- monoclinic Au2AmS4O16 (C2/m): r2SCAN shifted to the HSE06 gap computed absorption onset relative to the band gap 0.05 eV, direct-transition absorption onset at α = 10 × 10⁴ cm⁻¹ 2.04 eV, ideal solar cell efficiency η (thickness L = 0.5 μm, direct absorption) 18.0 %
- tetragonal PbSrS2 (P4/mmm): r2SCAN shifted to the HSE06 gap + spin-orbit coupling computed absorption onset relative to the band gap 0.10 eV, direct-transition absorption onset at α = 10 × 10⁴ cm⁻¹ 1.79 eV, direct absorption coefficient at 589 nm 19 per μm, ideal solar cell efficiency η (thickness L = 0.5 μm, direct absorption) 17.9 %
- monoclinic PbLi2SiSe4 (Cm): r2SCAN shifted to the HSE06 gap computed absorption onset relative to the band gap 0.12 eV, direct-transition absorption onset at α = 10 × 10⁴ cm⁻¹ 2.74 eV, direct absorption coefficient at 589 nm 0.00 per μm, ideal solar cell efficiency η (thickness L = 0.5 μm, direct absorption) 10.7 %
- tetragonal potassium hexabromostannate (K2SnBr6) (P4/mnc): r2SCAN+rVV10 shifted to the HSE06 gap computed absorption onset relative to the band gap 0.24 eV, direct-transition absorption onset at α = 10 × 10⁴ cm⁻¹ 3.41 eV, direct absorption coefficient at 589 nm 0.00 per μm, ideal solar cell efficiency η (thickness L = 0.5 μm, direct absorption) 5.7 %